At the r²SCAN+rVV10 level, a-Si0.65Ge0.35O2 (remark: a learned potential made the glass) shows a harmonic specific heat at 100 K of 0.240 J/g·K, a harmonic specific heat at 150 K of 0.363 J/g·K, a harmonic specific heat at 200 K of 0.465 J/g·K, a harmonic specific heat at 250 K of 0.549 J/g·K, a harmonic specific heat at 300 K of 0.619 J/g·K and a harmonic specific heat at 400 K of 0.725 J/g·K.

According to r²SCAN+rVV10, a-Zn0.51Sn0.49O1.49 (remark: a learned potential made the glass) has a harmonic specific heat at 500 K of 0.486 J/g·K and a harmonic specific heat at 600 K of 0.501 J/g·K.

According to r2SCAN, Ni0.6Fe0.13Cr0.05Si0.1B0.12 metallic glass (remark: a learned potential made the glass) has a harmonic specific heat at 100 K of 0.238 J/g·K, a harmonic specific heat at 150 K of 0.334 J/g·K, a harmonic specific heat at 200 K of 0.390 J/g·K, a harmonic specific heat at 250 K of 0.424 J/g·K, a harmonic specific heat at 300 K of 0.445 J/g·K and a harmonic specific heat at 400 K of 0.470 J/g·K.

At the r²SCAN+rVV10 level, amorphous Hf59Al41 oxynitride with 49% N (remark: a learned potential made the glass) shows a harmonic specific heat at 500 K of 0.384 J/g·K and a harmonic specific heat at 600 K of 0.400 J/g·K.

According to r²SCAN+rVV10, a-As0.05Se0.95 (remark: a learned potential made the glass) has a harmonic specific heat at 100 K of 0.231 J/g·K, a harmonic specific heat at 150 K of 0.269 J/g·K, a harmonic specific heat at 200 K of 0.287 J/g·K, a harmonic specific heat at 250 K of 0.297 J/g·K, a harmonic specific heat at 300 K of 0.303 J/g·K and a harmonic specific heat at 400 K of 0.308 J/g·K.

At the r²SCAN+rVV10 level, a-SiBOxNy (Si:B = 55:45, O:N = 90:10) (remark: a learned potential made the glass) shows a harmonic specific heat at 500 K of 1.06 J/g·K and a harmonic specific heat at 600 K of 1.14 J/g·K.

According to r²SCAN+rVV10, amorphous Si77Y18Ca5 oxynitride with 43% N (remark: a learned potential made the glass) has a harmonic specific heat at 100 K of 0.209 J/g·K, a harmonic specific heat at 150 K of 0.338 J/g·K, a harmonic specific heat at 200 K of 0.449 J/g·K, a harmonic specific heat at 250 K of 0.541 J/g·K, a harmonic specific heat at 300 K of 0.618 J/g·K and a harmonic specific heat at 400 K of 0.732 J/g·K.

At the r²SCAN+rVV10 level, a-SiBCaOxNy (Si:B:Ca = 66:27:7, O:N = 81:19) (remark: a learned potential made the glass) shows a harmonic specific heat at 100 K of 0.252 J/g·K, a harmonic specific heat at 150 K of 0.404 J/g·K, a harmonic specific heat at 200 K of 0.537 J/g·K, a harmonic specific heat at 250 K of 0.652 J/g·K, a harmonic specific heat at 300 K of 0.750 J/g·K and a harmonic specific heat at 400 K of 0.902 J/g·K.

According to r²SCAN+rVV10, a-Sn0.47Zn0.39In0.08Ge0.06O1.57 (remark: a learned potential made the glass) has a harmonic specific heat at 100 K of 0.182 J/g·K, a harmonic specific heat at 150 K of 0.265 J/g·K, a harmonic specific heat at 200 K of 0.329 J/g·K, a harmonic specific heat at 250 K of 0.377 J/g·K, a harmonic specific heat at 300 K of 0.411 J/g·K and a harmonic specific heat at 400 K of 0.456 J/g·K.

At the r²SCAN+rVV10 level, a-Ge0.17S0.83 (remark: a learned potential made the glass) shows a harmonic specific heat at 500 K of 0.608 J/g·K and a harmonic specific heat at 600 K of 0.617 J/g·K.

According to r2SCAN, amorphous W71Ni29 (remark: a learned potential made the glass; some cells are partly ordered) has a harmonic specific heat at 500 K of 0.166 J/g·K and a harmonic specific heat at 600 K of 0.167 J/g·K.

At the r²SCAN+rVV10 level, a-Si0.56La0.36Ti0.08O1.82 (remark: a learned potential made the glass) shows a harmonic specific heat at 100 K of 0.209 J/g·K, a harmonic specific heat at 150 K of 0.304 J/g·K, a harmonic specific heat at 200 K of 0.379 J/g·K, a harmonic specific heat at 250 K of 0.438 J/g·K, a harmonic specific heat at 300 K of 0.486 J/g·K and a harmonic specific heat at 400 K of 0.554 J/g·K.

According to r²SCAN+rVV10, amorphous C53H47 at 1.715 g/cm³ (remark: a learned potential made the glass) has a harmonic specific heat at 100 K of 0.257 J/g·K, a harmonic specific heat at 150 K of 0.451 J/g·K, a harmonic specific heat at 200 K of 0.648 J/g·K, a harmonic specific heat at 250 K of 0.851 J/g·K, a harmonic specific heat at 300 K of 1.06 J/g·K and a harmonic specific heat at 400 K of 1.45 J/g·K.

According to r²SCAN+rVV10, a-As0.41Se0.59 (remark: a learned potential made the glass) has a harmonic specific heat at 100 K of 0.226 J/g·K, a harmonic specific heat at 150 K of 0.269 J/g·K, a harmonic specific heat at 200 K of 0.289 J/g·K, a harmonic specific heat at 250 K of 0.300 J/g·K, a harmonic specific heat at 300 K of 0.307 J/g·K and a harmonic specific heat at 400 K of 0.313 J/g·K.

At the r²SCAN+rVV10 level, amorphous Nb68Ti14W11Si7 oxide (remark: a learned potential made the glass; the cells have voids) shows a harmonic specific heat at 500 K of 0.571 J/g·K and a harmonic specific heat at 600 K of 0.594 J/g·K.

At the r²SCAN+rVV10 level, a-Hf0.55Si0.36Ta0.09O2.045 (remark: a learned potential made the glass) shows a harmonic specific heat at 500 K of 0.411 J/g·K and a harmonic specific heat at 600 K of 0.429 J/g·K.

At the r²SCAN+rVV10 level, a-Ge0.32Te0.21Se0.28S0.19 (remark: a learned potential made the glass) shows a harmonic specific heat at 500 K of 0.311 J/g·K and a harmonic specific heat at 600 K of 0.313 J/g·K.

At the r²SCAN+rVV10 level, amorphous B55Si24Y21 oxide (remark: a learned potential made the glass) shows a harmonic specific heat at 500 K of 0.871 J/g·K and a harmonic specific heat at 600 K of 0.932 J/g·K.

According to r²SCAN+rVV10, a-As0.22Sb0.38Te0.4 (remark: a learned potential made the glass) has a harmonic specific heat at 500 K of 0.217 J/g·K and a harmonic specific heat at 600 K of 0.218 J/g·K.

At the r2SCAN level, Fe0.82Ta0.06B0.12 metallic glass (remark: a learned potential made the glass) shows a harmonic specific heat at 100 K of 0.211 J/g·K, a harmonic specific heat at 150 K of 0.291 J/g·K, a harmonic specific heat at 200 K of 0.336 J/g·K, a harmonic specific heat at 250 K of 0.363 J/g·K, a harmonic specific heat at 300 K of 0.381 J/g·K and a harmonic specific heat at 400 K of 0.400 J/g·K.

At the r²SCAN+rVV10 level, a-In0.56W0.17Al0.15Si0.12O1.815 (remark: a learned potential made the glass) shows a harmonic specific heat at 500 K of 0.463 J/g·K and a harmonic specific heat at 600 K of 0.482 J/g·K.

According to r2SCAN, amorphous Mo79W21 (remark: a learned potential made the glass; some cells are partly ordered) has a harmonic specific heat at 500 K of 0.214 J/g·K and a harmonic specific heat at 600 K of 0.215 J/g·K.

At the r²SCAN+rVV10 level, a-Hf0.86La0.14O1.93 (remark: a learned potential made the glass) shows a harmonic specific heat at 500 K of 0.322 J/g·K and a harmonic specific heat at 600 K of 0.332 J/g·K.

At the r²SCAN+rVV10 level, a-Ta0.8Ti0.2O2.4 (remark: a learned potential made the glass) shows a harmonic specific heat at 100 K of 0.137 J/g·K, a harmonic specific heat at 150 K of 0.203 J/g·K, a harmonic specific heat at 200 K of 0.254 J/g·K, a harmonic specific heat at 250 K of 0.294 J/g·K, a harmonic specific heat at 300 K of 0.323 J/g·K and a harmonic specific heat at 400 K of 0.363 J/g·K.

According to r²SCAN+rVV10, a-AlBSiOxNy (Al:B:Si = 45:39:16, O:N = 54:46) (remark: a learned potential made the glass) has a harmonic specific heat at 500 K of 1.08 J/g·K and a harmonic specific heat at 600 K of 1.16 J/g·K.

At the r²SCAN+rVV10 level, a-Al0.73Nb0.27O1.77 (remark: a learned potential made the glass) shows a harmonic specific heat at 500 K of 0.801 J/g·K and a harmonic specific heat at 600 K of 0.840 J/g·K.

At the r²SCAN+rVV10 level, a-SiAlOxNy (Si:Al = 75:25, O:N = 27:73) (remark: a learned potential made the glass) shows a harmonic specific heat at 500 K of 0.969 J/g·K and a harmonic specific heat at 600 K of 1.04 J/g·K.

According to r²SCAN+rVV10, amorphous Si46H35N19 at 1.956 g/cm³ (remark: a learned potential made the glass) has a harmonic specific heat at 100 K of 0.288 J/g·K, a harmonic specific heat at 150 K of 0.464 J/g·K, a harmonic specific heat at 200 K of 0.619 J/g·K, a harmonic specific heat at 250 K of 0.752 J/g·K, a harmonic specific heat at 300 K of 0.863 J/g·K and a harmonic specific heat at 400 K of 1.03 J/g·K.

According to r2SCAN, Fe0.69Ni0.17P0.14 metallic glass (remark: a learned potential made the glass; some cells are partly ordered) has a harmonic specific heat at 500 K of 0.456 J/g·K and a harmonic specific heat at 600 K of 0.461 J/g·K.

According to r²SCAN+rVV10, amorphous As5Se50Te45 (remark: a learned potential made the glass) has a harmonic specific heat at 100 K of 0.197 J/g·K, a harmonic specific heat at 150 K of 0.221 J/g·K, a harmonic specific heat at 200 K of 0.232 J/g·K, a harmonic specific heat at 250 K of 0.237 J/g·K, a harmonic specific heat at 300 K of 0.240 J/g·K and a harmonic specific heat at 400 K of 0.243 J/g·K.

According to r²SCAN+rVV10, a-In0.15S0.85 (remark: a learned potential made the glass) has a harmonic specific heat at 100 K of 0.305 J/g·K, a harmonic specific heat at 150 K of 0.391 J/g·K, a harmonic specific heat at 200 K of 0.445 J/g·K, a harmonic specific heat at 250 K of 0.478 J/g·K, a harmonic specific heat at 300 K of 0.500 J/g·K and a harmonic specific heat at 400 K of 0.524 J/g·K.

At the r²SCAN+rVV10 level, a-Si–C (59 at.% Si and 41 at.% C, 2.500 g/cc) (remark: a learned potential made the glass) shows a harmonic specific heat at 500 K of 0.974 J/g·K and a harmonic specific heat at 600 K of 1.02 J/g·K.